compound, space group, theory, cell volume per atom [Å^3/atom]
Ca3SbBrCl2, P4/mmm, r2SCANh, 31.0